{"compound": "LiBeBr3", "space_group": "P42/mnm", "method": "r2SCAN+rVV10", "calculated least direct gap [eV]": 5.64}
{"compound": "Li2NiH5", "space_group": "P4/mmm", "method": "PBEsol", "volume [Å³ per atom]": 7.8}
{"compound": "BaGa2AsH2", "space_group": "Cm", "method": "r²SCAN", "net moment [μB per atom]": 0.00}
{"compound": "BaCO3", "space_group": "R3m", "method": "r²SCAN", "largest coupling of a longitudinal thickness vibration [%]": 14.7, "largest longitudinal piezoelectric strain coefficient [pC/N]": 23.4, "largest longitudinal piezoelectric stress coefficient [C/m²]": 0.60, "largest longitudinal piezoelectric voltage coefficient [mV m/N]": 334.1, "hydrostatic piezoelectric coefficient [pC/N]": 16.6, "largest piezoelectric shear coefficient [pC/N]": 21.4}
{"compound": "Cu6WSiSe8", "space_group": "F-43m", "method": "r2SCAN with spin-orbit coupling", "spin splitting at the valence edge in r2SCAN [meV]": 5, "spin splitting at the conduction edge in r2SCAN [meV]": 75, "Rashba coefficient of the conduction edge in r2SCAN [eV Å]": 0.39, "share of the conduction edge's spins on one axis in r2SCAN [%]": 50, "overall share of the conduction edge's spins on one axis in r2SCAN [%]": 33}
{"compound": "MgAuCd", "space_group": "I4mm", "system": "wavelength: 350, thickness: 10", "method": "PBEsol", "yellowness b*": -3, "chroma C*": 3, "share of sunlight that a flat surface absorbs [%]": 27, "transmittance of daylight through a film 10 nm thick [%]": 18, "width of the hyperbolic range of photon energy [eV]": 0.00, "contrast of the reflectance between polarisations at 350 nm [points]": 4}
{"compound": "CaBiO3", "space_group": "R3", "method": "r2SCAN+rVV10", "hole mass in the heaviest direction [mₑ]": 2.55, "holes' distance to the next band at their edge [eV]": 1.53, "electrons' least distance to the next band, among the states near their edge [eV]": 3.24, "holes' least distance to the next band, among the states near their edge [eV]": 1.41, "mean mass of the heavier carrier [mₑ]": 1.80}
{"compound": "Hg3Ga2Te5Br2", "space_group": "Amm2", "method": "r2SCAN+rVV10", "net moment [μB per atom]": 0.00}
{"compound": "K3NbSe4", "space_group": "I-43m", "method": "r²SCAN", "density [g/cm³]": 3.36, "cohesive energy [eV/atom]": 3.69}
{"compound": "ThPa4Co5Sn5", "space_group": "I-4", "method": "r²SCAN", "energy of formation [eV per atom]": -0.39}
{"compound": "SrGa3Ge", "space_group": "I4mm", "method": "r²SCAN", "width of the hyperbolic range of photon energy [eV]": 0.00, "chroma C*": 2, "lightness L*": 82, "redness a*": 1, "yellowness b*": -2, "least plasma energy over polarisations [eV]": 2.34}
{"compound": "Cs2(ClO4)Br", "space_group": "I-42m", "method": "r²SCAN", "volume [Å³ per atom]": 26.8}